Simulation summary

With r2SCAN-D4/SMD//B3LYP-D4, we obtain for aqueous Ga-N scission with the HF/H3O⁺ pair as the etchant (Ga(OH)2(H2O)-NHGa(OH)2(H2O) cluster for GaN) (3 further explicit waters, etchant at 1 mol/L, its parts already together, a path on which the metal first binds the new group) (remark: this method missed its lab check; includes the metal's uptake of water; the metal may hold too few waters; forms with a further bridge, which can be much lower, were left out) a G(reactant complex) − G(separated reactants) at 25 °C of -57.9 kJ/mol, an activation free energy from the separated reactants to the first transition state (Ga–F bond formation) at 25 °C of -25.1 kJ/mol, a ΔG(INT) relative to isolated reactants (bond unbroken, new metal-bound group other than H₂O, T = 25 °C) of -71.0 kJ/mol and a Gibbs free energy change from the separated reactants to the product complex at 25 °C of -88.7 kJ/mol. Calculations on the reaction in which HF, acting with H3PO4, splits the Si–O bond of Si(CH3)2(OH)–OSi(OH)3 (a cluster model of a low-dielectric-constant organosilicate) in water (3 further explicit waters, etchant at 1 mol/L, its parts already together, associative path) with PBE0-D3(BJ)/SMD//B3LYP-D4 (remark: this method missed its lab check) yield a G(reactant complex) − G(separated reactants) at 25 °C of 4.9 kJ/mol, a free energy of TS1 with respect to the isolated reactants at 25 °C (Si–F formation with 3 H transfers) of 78.7 kJ/mol, a ΔG for forming the first intermediate, an adduct, from the separate reactants at 25 °C of 53.2 kJ/mol, a Gibbs energy ΔG of the 2nd intermediate (addition complex) relative to the infinitely separated reactants at 25 °C of 70.4 kJ/mol and a Gibbs free energy change from the separated reactants to the product complex at 25 °C of -5.2 kJ/mol. Calculations on the splitting of the silicon model compound Si(SiH3)F2-SiH3 at the Si-Si bond by the F⁻ anion in water (no further explicit waters, etchant at 1 mol/L, associative path) with PBE0-D3(BJ)/SMD//B3LYP-D4 (remark: this method missed its lab check; with so few waters the separated reactants lie too high, so the etchant seems too reactive) yield a G(reactant complex) − G(separated reactants) at 25 °C of 16.8 kJ/mol, a G_rel of the intermediate (adduct, 25 °C, separated reactants as reference) of -87.6 kJ/mol and a Gibbs free energy change from the separated reactants to the product complex at 25 °C of -19.9 kJ/mol. Calculations on hydrated HF and H3O⁺ cleaving the Ge-Ge bond of GeH(GeH3)(OH)-GeH3, a cluster model of Ge (3 further explicit waters, etchant at 1 mol/L, its parts already together, associative path) with PBE0-D3(BJ)/SMD//B3LYP-D4 (remark: this method missed its lab check) yield a G(reactant complex) − G(separated reactants) at 25 °C of 3.5 kJ/mol, a Gibbs free energy of the first transition state (Ge-F bond formation and H transfer) relative to the separated reactants at 25 °C of 16.3 kJ/mol, a ΔG for forming the first intermediate, an adduct, from the separate reactants at 25 °C of 13.4 kJ/mol, a Gibbs free energy of TS2 (Ge–Ge bond cleavage) relative to the separated reactants at 25 °C of 144.3 kJ/mol, a ΔG of the second intermediate vs. separated reactants (bond broken, new group bound to the center, 25 °C) of 140.3 kJ/mol and a Gibbs free energy change from the separated reactants to the product complex at 25 °C of 7.3 kJ/mol. With PBE0-D3(BJ)/SMD//B3LYP-D4, we obtain for the aqueous In–P oxidation reaction between H2O2 and the In(OH)2(H2O)–PH2 molecular cluster model of InP (no further explicit waters, etchant at 1 mol/L, multistep oxidation) (remark: this method missed its lab check; includes the metal's uptake of water; the metal may hold too few waters) a G(reactant complex) − G(separated reactants) at 25 °C of 0.5 kJ/mol, a ΔG‡(TS1) vs. separated reactants, 2 H transfers, 25 °C of 96.3 kJ/mol, a free energy of the first intermediate with respect to the isolated reactants, bond intact and no new non-aqua group on the metal, 25 °C of 44.1 kJ/mol, a free energy of the In–O bond-forming/H-transfer transition state TS2 at 25 °C relative to the reactants at infinite separation of 78.0 kJ/mol, a free energy of intermediate 2, with the bond unbroken and a new non-aqua ligand on the metal centre, relative to the isolated reactants at 25 °C of 46.5 kJ/mol and a ΔG of TS3 relative to separated reactants (P–O formation, In–P and O–O scission, H transfer, 25 °C) of 113.1 kJ/mol. Calculations on the aqueous cleavage of the P-O bond of PO(OH)2-OPO(OH)2 (a cluster model of phosphosilicate glass) by H3PO4 (3 further explicit waters, etchant at 1 mol/L, associative path) with ωB97M-V/SMD//B3LYP-D4 (remark: this method missed its lab check) yield a G(reactant complex) − G(separated reactants) at 25 °C of -21.5 kJ/mol, a Gibbs free energy of the first transition state (P-O bond formation and H transfer) relative to the separated reactants at 25 °C of 81.0 kJ/mol, a G_rel of the intermediate (adduct, 25 °C, separated reactants as reference) of 66.3 kJ/mol, a free-energy change from the separated reactants to the second transition state (P–O bond scission accompanied by hydrogen transfer) at 25 °C of 67.2 kJ/mol and a Gibbs free energy change from the separated reactants to the product complex at 25 °C of -10.8 kJ/mol. With LC-ωPBE-D3(BJ)/SMD//B3LYP-D4, we obtain for Si-C scission of Si(OH)3-C6H5 by OH⁻ in water, modelling a low-k film before or after plasma exposure (3 further explicit waters, etchant at 1 mol/L, associative path) (remark: this method missed its lab check) a G(reactant complex) − G(separated reactants) at 25 °C of -10.2 kJ/mol, an activation free energy from the separated reactants to the first transition state (Si–O bond formation) at 25 °C of 42.7 kJ/mol, a G_rel of the intermediate (adduct, 25 °C, separated reactants as reference) of 21.9 kJ/mol, a ΔG_TS2 relative to the free reactants (Si-C breaking with H transfer, T = 25 °C) of 119.3 kJ/mol and a Gibbs free energy change from the separated reactants to the product complex at 25 °C of -106.4 kJ/mol. With ωB97M-V/SMD//B3LYP-D4, we obtain for acidic Si–O hydrolysis (cluster: Si(CH3)F2-OSiH3, model for: low-k SiCOH, etchant: aq. H3O⁺) (3 further explicit waters, etchant at 1 mol/L, associative path) (remark: this method missed its lab check; probably too high, as the hydronium must stay beside the bond) a G(reactant complex) − G(separated reactants) at 25 °C of 39.3 kJ/mol, a ΔG for forming the first intermediate, an adduct, from the separate reactants at 25 °C of 82.8 kJ/mol, a ΔG(separated reactants → TS2) at 25 °C (H transfer) of 97.3 kJ/mol, a Gibbs energy ΔG of the 2nd intermediate (addition complex) relative to the infinitely separated reactants at 25 °C of 87.1 kJ/mol and a Gibbs free energy change from the separated reactants to the product complex at 25 °C of 58.6 kJ/mol. Calculations on the aqueous oxidation of the Si-Si bond of SiF3-SiH2SiH3 (a cluster model of silicon) by H2O2 (3 further explicit waters, etchant at 1 mol/L, multistep oxidation) with r2SCAN-D4/SMD//B3LYP-D4 (remark: this method missed its lab check) yield a G(reactant complex) − G(separated reactants) at 25 °C of 24.9 kJ/mol, an activation free energy from the separated reactants to the first transition state (Si–O bond formation) at 25 °C of 25.2 kJ/mol, a ΔG for forming the first intermediate, an adduct, from the separate reactants at 25 °C of 19.2 kJ/mol, a Gibbs energy ΔG of the 2nd intermediate (addition complex) relative to the infinitely separated reactants at 25 °C of 15.5 kJ/mol, a ΔG of TS3 relative to separated reactants (Si–O formation, Si–Si and O–O scission, H transfer, 25 °C) of 9.8 kJ/mol and a Gibbs free energy change from the separated reactants to the product complex at 25 °C of -514.0 kJ/mol. Calculations on the aqueous-phase reaction of NH2O⁻ with the hydrogen-terminated Si10 cage that cleaves the Si(OH)2-Si bond at an edge site representing the (100) surface (3 further explicit waters, etchant at 1 mol/L, associative path) with LC-ωPBE-D3(BJ)/SMD//B3LYP-D4 (remark: this method missed its lab check) yield a G(reactant complex) − G(separated reactants) at 25 °C of -28.1 kJ/mol, an activation free energy from the separated reactants to the first transition state (Si–O bond formation) at 25 °C of 20.6 kJ/mol, a ΔG for forming the first intermediate, an adduct, from the separate reactants at 25 °C of 0.6 kJ/mol, a ΔG of the second intermediate vs. separated reactants (bond broken, new group bound to the center, 25 °C) of -16.4 kJ/mol, a relative Gibbs energy of the third transition state (hydrogen transfer, 25 °C, separated reactants = 0) of 6.9 kJ/mol and a Gibbs free energy change from the separated reactants to the product complex at 25 °C of -84.6 kJ/mol. With PBE0-D3(BJ)/SMD//B3LYP-D4, we obtain for the aqueous cleavage of the Si-Si bond of SiH2-SiH2 in the ring SiH2(SiH2)5 (a cluster model of amorphous silicon) by F⁻ (3 further explicit waters, etchant at 1 mol/L, associative path) (remark: this method missed its lab check) a G(reactant complex) − G(separated reactants) at 25 °C of 30.7 kJ/mol, an activation free energy from the separated reactants to the first transition state (Si–F bond formation) at 25 °C of 59.1 kJ/mol, a ΔG for forming the first intermediate, an adduct, from the separate reactants at 25 °C of 55.0 kJ/mol, a ΔG of the second intermediate vs. separated reactants (bond broken, new group bound to the center, 25 °C) of 96.4 kJ/mol, a ΔG(isolated reactants → IM3) at 25 °C (bond broken and new group on the center in IM3) of 93.3 kJ/mol and a Gibbs free energy of the fourth transition state (H transfer) relative to the separated reactants at 25 °C of 101.1 kJ/mol. With PBE0-D3(BJ)/SMD//B3LYP-D4, we obtain for H3O⁺-mediated Si–N hydrolysis in the SiN_x cluster model SiF3-N(SiH3)2 in aqueous acid (2 further explicit waters, etchant at 1 mol/L, associative path) (remark: this method missed its lab check) a G(reactant complex) − G(separated reactants) at 25 °C of 35.7 kJ/mol, an activation free energy from the separated reactants to the first transition state (Si–O bond formation) at 25 °C of 67.1 kJ/mol, a ΔG for forming the first intermediate, an adduct, from the separate reactants at 25 °C of 64.3 kJ/mol, a ΔG(separated reactants → TS2) at 25 °C (H transfer) of 71.9 kJ/mol, a Gibbs energy ΔG of the 2nd intermediate (addition complex) relative to the infinitely separated reactants at 25 °C of 41.1 kJ/mol and a relative free energy ΔG of the adduct INT3 at 25 °C with the separated reactants as reference of 34.6 kJ/mol. Calculations on aqueous Si–N bond breaking in Si(NH2)(OH)2–N(SiH3)2 (model cluster for silicon nitride) by the HO2⁻ ion without breaking its O–O bond (3 further explicit waters, etchant at 1 mol/L, associative path) with ωB97M-V/SMD//B3LYP-D4 (remark: this method missed its lab check) yield a G(reactant complex) − G(separated reactants) at 25 °C of -11.7 kJ/mol, an activation free energy from the separated reactants to the first transition state (Si–O bond formation) at 25 °C of 42.2 kJ/mol, a ΔG for forming the first intermediate, an adduct, from the separate reactants at 25 °C of 19.6 kJ/mol, a ΔG(separated reactants → TS2) at 25 °C (H transfer) of 33.5 kJ/mol, a Gibbs energy ΔG of the 2nd intermediate (addition complex) relative to the infinitely separated reactants at 25 °C of 11.5 kJ/mol and a G_rel of the 3rd TS (Si-O bond-forming step, T = 25 °C, zero at separated reactants) of 38.5 kJ/mol. With LC-ωPBE-D3(BJ)/SMD//B3LYP-D4, we obtain for the aqueous cleavage of the Ge-Si bond of GeH2-Si on an edge of a ten-atom cage cut from silicon and capped with H, as on a (100) face, with Si elsewhere (a cluster model of SiGe) by water (3 further explicit waters, in pure water, direct path with no adduct) (remark: this method missed its lab check) a G(reactant complex) − G(separated reactants) at 25 °C of 15.3 kJ/mol, a G_rel of the intermediate after bond scission and attachment of a new group to the center (25 °C, reference: separated reactants) of 176.2 kJ/mol and a Gibbs free energy change from the separated reactants to the product complex at 25 °C of 54.0 kJ/mol. Calculations on Sn–N bond cleavage in Sn(OH)3-NHSn(OH)3 (a cluster model of an oxidized tin nitride surface) by H3PO4 in aqueous solution (3 further explicit waters, etchant at 1 mol/L, a path on which the metal first binds the new group) with ωB97M-V/SMD//B3LYP-D4 (remark: this method missed its lab check; includes the metal's uptake of water; the metal may hold too few waters; forms with a further bridge, which can be much lower, were left out) yield a G(reactant complex) − G(separated reactants) at 25 °C of -102.7 kJ/mol, a Gibbs free energy of the first transition state (Sn-O bond formation and H transfer) relative to the separated reactants at 25 °C of -96.6 kJ/mol and a Gibbs free energy change from the separated reactants to the product complex at 25 °C of -145.1 kJ/mol. Calculations on Si-Si cleavage by HF2⁻(aq) in silicon modeled as the SiH3-SiH3 cluster (1 further explicit water, etchant at 1 mol/L, associative path) with PBE0-D3(BJ)/SMD//B3LYP-D4 (remark: this method missed its lab check; with so few waters the separated reactants lie too high, so the etchant seems too reactive) yield a G(reactant complex) − G(separated reactants) at 25 °C of 31.9 kJ/mol, a G_rel of the intermediate (adduct, 25 °C, separated reactants as reference) of 63.7 kJ/mol, a second transition-state free energy at 25 °C for silicon–silicon bond cleavage with 2 hydrogen transfers, referenced to infinitely separated reactants of 99.2 kJ/mol and a Gibbs free energy change from the separated reactants to the product complex at 25 °C of -55.3 kJ/mol. With DLPNO-CCSD(T)/CBS//B3LYP-D4 plus ωB97M-V/SMD solvation, we obtain for the breaking of the Al-P bond in a cluster model of AlP, Al(OH)2(H2O)-PH2, on reaction with OH⁻ in the aqueous phase (3 further explicit waters, etchant at 1 mol/L, hydrolysis) (remark: this method missed its lab check; includes the metal's uptake of water; the metal may hold too few waters) a G(reactant complex) − G(separated reactants) at 25 °C of -67.9 kJ/mol, a Gibbs energy of the first transition state relative to the separated reactants, Al-P breaks, 25 °C of -32.1 kJ/mol, a free energy of intermediate INT relative to the separated reactants, cleaved bond and no new ligand other than water on the metal, 25 °C of -56.8 kJ/mol and a Gibbs free energy change from the separated reactants to the product complex at 25 °C of -142.0 kJ/mol. With r2SCAN-D4/SMD//B3LYP-D4, we obtain for two-HF cleavage of the B-O bond of the BSG cluster B(OH)F-OSi(OH)3, aqueous phase (3 further explicit waters, etchant at 1 mol/L, its parts already together, associative path) (remark: this method missed its lab check) a G(reactant complex) − G(separated reactants) at 25 °C of 10.0 kJ/mol, a Gibbs free energy of the first transition state (B-F bond formation and H transfer) relative to the separated reactants at 25 °C of 30.6 kJ/mol, a G_rel of the intermediate (adduct, 25 °C, separated reactants as reference) of -18.5 kJ/mol and a Gibbs free energy change from the separated reactants to the product complex at 25 °C of -34.3 kJ/mol. Calculations on the aqueous oxidation of the Si-Ge bond of SiH2-Ge on an edge of a ten-atom cage cut from silicon and capped with H, as on a (100) face, with Si elsewhere (a cluster model of SiGe) by peracetic acid (3 further explicit waters, etchant at 1 mol/L, one-step oxidation) with PBE0-D3(BJ)/SMD//B3LYP-D4 (remark: this method missed its lab check) yield a G(reactant complex) − G(separated reactants) at 25 °C of 21.7 kJ/mol and a Gibbs free energy change from the separated reactants to the product complex at 25 °C of -362.7 kJ/mol. Calculations on F⁻-induced Nb–N scission under aqueous conditions in the NbO(OH)2-NHNbO(OH)2 cluster model of an oxidized niobium nitride surface (3 further explicit waters, etchant at 1 mol/L, a path on which the metal first binds the new group) with ωB97M-V/C-PCM//B3LYP-D4 (remark: this method missed its lab check; includes the metal's uptake of water; the metal may hold too few waters; forms with a further bridge, which can be much lower, were left out) yield a G(reactant complex) − G(separated reactants) at 25 °C of -101.3 kJ/mol, an activation free energy from the separated reactants to the first transition state (Nb–F bond formation) at 25 °C of -92.9 kJ/mol, a ΔG‡(TS2) with respect to the separated reactants for Nb–N bond scission at 25 °C of -108.4 kJ/mol and a Gibbs free energy change from the separated reactants to the product complex at 25 °C of -180.9 kJ/mol. With ωB97M-V/C-PCM//B3LYP-D4, we obtain for the aqueous cleavage of the Si-O bond of Si(OSiH3)(OH)2-OSiH3 (a cluster model of SiO2) by acid hydrolysis with H3O⁺ (2 further explicit waters, etchant at 1 mol/L, associative path) (remark: this method missed its lab check; probably too high, as the hydronium must stay beside the bond) a G(reactant complex) − G(separated reactants) at 25 °C of 23.8 kJ/mol, a Gibbs free energy of the first transition state (Si-O bond formation and H transfer) relative to the separated reactants at 25 °C of 81.6 kJ/mol, a G_rel of the intermediate (adduct, 25 °C, separated reactants as reference) of 69.6 kJ/mol, a free-energy change from the separated reactants to the second transition state (Si–O bond scission accompanied by hydrogen transfer) at 25 °C of 77.8 kJ/mol and a Gibbs free energy change from the separated reactants to the product complex at 25 °C of 46.3 kJ/mol. With ωB97M-V/C-PCM//B3LYP-D4, we obtain for the aqueous cleavage of the Si-Si bond of SiF2-Si on an edge of a ten-atom silicon cage capped with H, as on a (100) face (a cluster model of silicon), by OH⁻ with N(CH3)4⁺ (3 further explicit waters, etchant at 1 mol/L, its parts already together, associative path) (remark: this method missed its lab check) a G(reactant complex) − G(separated reactants) at 25 °C of 40.4 kJ/mol, a ΔG for forming the first intermediate, an adduct, from the separate reactants at 25 °C of -69.7 kJ/mol, a Gibbs free energy of TS2 (Si–Si bond cleavage) relative to the separated reactants at 25 °C of -47.7 kJ/mol, a ΔG of the second intermediate vs. separated reactants (bond broken, new group bound to the center, 25 °C) of -55.8 kJ/mol, a relative Gibbs energy of the third transition state (hydrogen transfer, 25 °C, separated reactants = 0) of -54.6 kJ/mol and a Gibbs free energy change from the separated reactants to the product complex at 25 °C of -168.6 kJ/mol. Calculations on the reaction Si(OH)2F-OH + H2O (Si–O cleavage, aq) (3 further explicit waters, in pure water, associative path) with LC-ωPBE-D3(BJ)/SMD//B3LYP-D4 (remark: this method missed its lab check) yield a G(reactant complex) − G(separated reactants) at 25 °C of 6.7 kJ/mol, an activation free energy from the separated reactants to the first transition state (Si–O bond formation) at 25 °C of 39.9 kJ/mol, a ΔG for forming the first intermediate, an adduct, from the separate reactants at 25 °C of 35.9 kJ/mol, a Gibbs free energy of TS2 (2 H transfers) relative to the separated reactants at 25 °C of 56.1 kJ/mol, a Gibbs energy ΔG of the 2nd intermediate (addition complex) relative to the infinitely separated reactants at 25 °C of 45.2 kJ/mol and a relative free energy ΔG of the adduct INT3 at 25 °C with the separated reactants as reference of 32.5 kJ/mol. With ωB97M-V/SMD//B3LYP-D4, we obtain for the breaking of the Cd-S bond in a cluster model of CdS, Cd(OH)(H2O)2-SH, on reaction with OH⁻ in the aqueous phase (3 further explicit waters, etchant at 1 mol/L, hydrolysis) (remark: this method missed its lab check; includes the metal's uptake of water; the metal may hold too few waters) a G(reactant complex) − G(separated reactants) at 25 °C of -16.5 kJ/mol, a ΔG_TS vs. isolated reactants (Cd–O formation + Cd–S scission, T = 25 °C) of 44.3 kJ/mol and a Gibbs free energy change from the separated reactants to the product complex at 25 °C of 38.2 kJ/mol. Calculations on Ge–O bond cleavage by H3PO4 in the germanium silicate cluster model GeF3-OSi(OH)3 in aqueous solution (3 further explicit waters, etchant at 1 mol/L, associative path) with ωB97M-V/SMD//B3LYP-D4 (remark: this method missed its lab check) yield a G(reactant complex) − G(separated reactants) at 25 °C of 13.7 kJ/mol, a ΔG for forming the first intermediate, an adduct, from the separate reactants at 25 °C of 8.6 kJ/mol, a ΔG(separated reactants → TS2) at 25 °C (H transfer) of 13.0 kJ/mol, a Gibbs energy ΔG of the 2nd intermediate (addition complex) relative to the infinitely separated reactants at 25 °C of -35.5 kJ/mol, a G_rel of the 3rd TS (Ge-O bond-forming step, T = 25 °C, zero at separated reactants) of -16.1 kJ/mol and a relative free energy ΔG of the adduct INT3 at 25 °C with the separated reactants as reference of -55.9 kJ/mol. With r2SCAN-D4/SMD//B3LYP-D4, we obtain for Si-Br acid hydrolysis of Si(SiH3)3-Br with H3O⁺ (halogen-etched Si cluster model, aqueous) (1 further explicit water, etchant at 1 mol/L, associative path) (remark: this method missed its lab check; with so few waters the separated reactants lie too high, so the etchant seems too reactive) a G(reactant complex) − G(separated reactants) at 25 °C of 41.0 kJ/mol, a G_rel of the intermediate (adduct, 25 °C, separated reactants as reference) of 89.1 kJ/mol and a Gibbs free energy change from the separated reactants to the product complex at 25 °C of 86.8 kJ/mol. With ωB97M-V/SMD//B3LYP-D4, we obtain for the aqueous Ge–Si oxidation reaction between H2O2 and the GeH2F–SiH3 molecular cluster model of SiGe (3 further explicit waters, etchant at 1 mol/L, multistep oxidation) (remark: this method missed its lab check) a G(reactant complex) − G(separated reactants) at 25 °C of 21.8 kJ/mol, a ΔG (separated reactants → intermediate, bond uncleaved, T = 25 °C) of 74.1 kJ/mol, a Gibbs energy of the second transition state relative to the separated reactants (Ge-O forms, Ge-Si breaks and O-O breaks, 25 °C) of 108.6 kJ/mol and a Gibbs free energy change from the separated reactants to the product complex at 25 °C of -427.7 kJ/mol. Calculations on the breaking of the Sc-O bond in a cluster model of Sc2O3, ScCl2(H2O)-OSc(OH)2(H2O), on reaction with HF2⁻ in the aqueous phase (3 further explicit waters, etchant at 1 mol/L, a path on which the metal first binds the new group) with ωB97M-V/SMD//B3LYP-D4 (remark: this method missed its lab check; includes the metal's uptake of water; the metal may hold too few waters; forms with a further bridge, which can be much lower, were left out) yield a G(reactant complex) − G(separated reactants) at 25 °C of -107.2 kJ/mol, an activation free energy from the separated reactants to the first transition state (Sc–F bond formation) at 25 °C of -79.0 kJ/mol, a G_rel of the 1st intermediate (intact bond, new metal-bound group other than H2O, T = 25 °C, referenced to separated reactants) of -149.5 kJ/mol, a G_rel(TS2) at 25 °C (Sc–F bond making, isolated reactants = 0) of -112.8 kJ/mol, a free energy of intermediate 2, with the bond unbroken and a new non-aqua ligand on the metal centre, relative to the isolated reactants at 25 °C of -174.1 kJ/mol and a free energy at 25 °C of the third activated complex (2 hydrogen transfers) with the separated reactants taken as zero of -129.7 kJ/mol. Calculations on aqueous F⁻ attack on cluster-modeled low-k organosilicate (Si(CH3)F2-OSiH3) with Si-O bond rupture (3 further explicit waters, etchant at 1 mol/L, associative path) with LC-ωPBE-D3(BJ)/SMD//B3LYP-D4 (remark: this method missed its lab check) yield a G(reactant complex) − G(separated reactants) at 25 °C of 32.5 kJ/mol, an activation free energy from the separated reactants to the first transition state (Si–F bond formation) at 25 °C of 36.7 kJ/mol, a G_rel of the intermediate (adduct, 25 °C, separated reactants as reference) of 21.4 kJ/mol and a Gibbs free energy change from the separated reactants to the product complex at 25 °C of 33.2 kJ/mol. Calculations on the aqueous cleavage of the Zr-O bond of Zr(OH)3-OZr(OH)3 (a cluster model of ZrO2) by F⁻ (3 further explicit waters, etchant at 1 mol/L, a path on which the metal first binds the new group) with ωB97M-V/SMD//B3LYP-D4 (remark: this method missed its lab check; includes the metal's uptake of water; the metal may hold too few waters; forms with a further bridge, which can be much lower, were left out) yield a G(reactant complex) − G(separated reactants) at 25 °C of -40.9 kJ/mol, an activation free energy from the separated reactants to the first transition state (Zr–F bond formation) at 25 °C of -28.3 kJ/mol, a ΔG(INT) relative to isolated reactants (bond unbroken, new metal-bound group other than H₂O, T = 25 °C) of -105.2 kJ/mol and a ΔG‡(TS2) with respect to the separated reactants for Zr–O bond scission at 25 °C of -51.7 kJ/mol. With ωB97M-V/SMD//B3LYP-D4, we obtain for the aqueous cleavage of the Ta-N bond of TaO(OH)2-NHTaO(OH)2 (a cluster model of the oxidised surface of a nitride of Ta) by HF (3 further explicit waters, etchant at 1 mol/L, a path on which the metal first binds the new group) (remark: this method missed its lab check; includes the metal's uptake of water; the metal may hold too few waters; forms with a further bridge, which can be much lower, were left out) a G(reactant complex) − G(separated reactants) at 25 °C of -104.9 kJ/mol, a Gibbs free energy of the first transition state (Ta-F bond formation and H transfer) relative to the separated reactants at 25 °C of -93.2 kJ/mol, a ΔG(INT) relative to isolated reactants (bond unbroken, new metal-bound group other than H₂O, T = 25 °C) of -159.5 kJ/mol and a free-energy change from the separated reactants to the second transition state (Ta–N bond scission accompanied by hydrogen transfer) at 25 °C of -107.8 kJ/mol. With ωB97M-V/C-PCM//B3LYP-D4, we obtain for the reaction of H3O⁺(aq) with the SiCN model cluster SiF3-N(CH3)SiH3 that hydrolyzes the Si–N bond (3 further explicit waters, etchant at 1 mol/L, associative path) (remark: this method missed its lab check) a G(reactant complex) − G(separated reactants) at 25 °C of 41.5 kJ/mol, a ΔG for forming the first intermediate, an adduct, from the separate reactants at 25 °C of 72.2 kJ/mol, a ΔG(separated reactants → TS2) at 25 °C (H transfer) of 74.0 kJ/mol, a Gibbs energy ΔG of the 2nd intermediate (addition complex) relative to the infinitely separated reactants at 25 °C of 21.7 kJ/mol, a relative free energy ΔG of the adduct INT3 at 25 °C with the separated reactants as reference of 11.3 kJ/mol and a Gibbs free energy change from the separated reactants to the product complex at 25 °C of -38.5 kJ/mol.